r²SCAN ΔSCF on r²SCAN+rVV10 geometries predicts that a surface Mo atom (bonded to 2 O and 10 Mo, and to N of the adsorbate; 1.0 Å below the adsorbate-free surface's top heavy atom) beside the adsorbed product of the step Ti(NMe2)4 → Ti(NMe2)3* + NMe2* on Mo(110)-(2×1)-O (θ = 1/2, 3-fold hollow sites) (coverage = 0.89/nm2) (remark: its lab check passed, but had no case like this; the product may have lower forms) has a binding energy of the Mo 3d5/2 photoemission line (zero at the Fermi level, calibrated using one measured line) of 228.39 eV, a Mo 3d5/2 relative binding energy (substrate line set to zero) of 0.50 eV, a Mo 3d5/2 core-level shift excluding final-state screening, relative to the same line of the substrate of 0.55 eV and a Mo 3d5/2 final-state shift vs. the substrate line of -0.05 eV.